{"formula": "a bilayer of BiTeBr (Br-Bi-Te from the bottom) on BiTeBr (Te-Bi-Br from the bottom) in AbC AcB stacking", "case": "sites lettered from the bottom, anions in capitals", "xc": "rev-vdW-DF2", "remark": "not checked against measurements", "electrostatic potential jump from the vacuum below to the vacuum above [mV]": -9.0, "in-plane rigid-layer mode frequency [cm^-1]": 12.0, "interlayer breathing mode of rigid layers [cm^-1]": 21.4, "avg. ESP at upper-layer atoms minus avg. ESP at lower-layer atoms [mV]": -10.5}
{"formula": "parallel bilayer of CdI2-type ZnBr2 on SnS2 midway between AbC AbC and AbC BcA stacking", "case": "registry given bottom first, anions in caps, strained to a shared lattice constant a", "xc": "HSE06-D3(BJ) on r2SCAN+rVV10 geometries", "remark": "not checked against measurements", "electrostatic potential jump from the vacuum below to the vacuum above [mV]": 59.5}
{"formula": "a bilayer of GaSe-type Ga2SeTe (Se-Ga-Ga-Te from the bottom) on SnSe2 in AbC BaaB stacking", "case": "sites lettered from the bottom, anions in capitals, strained to a common lattice", "xc": "rev-vdW-DF2", "remark": "not checked against measurements; rough, as the gap is nearly or fully closed", "electrostatic potential jump from the vacuum below to the vacuum above [mV]": 506.0, "in-plane rigid-layer mode frequency [cm^-1]": 14.9, "interlayer breathing mode of rigid layers [cm^-1]": 24.5}
{"formula": "bilayer of GaSe-type Ga2SSe (S-Ga-Ga-Se from the bottom) on GaS midway between AbbA BccB and AbbA CaaC stacking", "case": "registry given bottom first, anions in caps, strained to a shared lattice constant a", "xc": "rev-vdW-DF2", "remark": "not checked against measurements", "electrostatic potential jump from the vacuum below to the vacuum above [mV]": 249.6}
{"formula": "monolayer SnSSe on monolayer ZrS2, Se-Sn-S from the bottom, in AbC AbC stacking", "case": "registry given bottom first, anions in caps, strained to a shared lattice constant a", "xc": "HSE06-D3(BJ) on r2SCAN+rVV10 geometries", "remark": "not checked against measurements", "electrostatic potential jump from the vacuum below to the vacuum above [mV]": -313.6}
{"formula": "bilayer of GaSe-type Ga2SSe (Se-Ga-Ga-S from the bottom) on ZrS2 in AbC BaaB stacking", "case": "registry given bottom first, anions in caps, strained to a shared lattice constant a", "xc": "rev-vdW-DF2", "remark": "not checked against measurements", "electrostatic potential jump from the vacuum below to the vacuum above [mV]": -242.0, "in-plane rigid-layer mode frequency [cm^-1]": 12.2, "interlayer breathing mode of rigid layers [cm^-1]": 32.4}